Simulation summary

Within HSE06 on r2SCAN geometries, an O atom (bonded to 1 Ga and 2 Zn; 3.86 Å from the defect) at an O vacancy (charge +2; the missing O was bonded to 3 In and 1 Zn; nearest metals In at 2.1 Å, Zn at 2.1 Å, In at 2.3 Å, In at 2.7 Å and In at 3.3 Å) in In-Ga-Zn oxide (amorphous, 2:1:2 metal atomic ratio) (remark: such values missed their lab check; a learned potential made the glass) is found to have a C_Q(¹⁷O) of 2.53 MHz.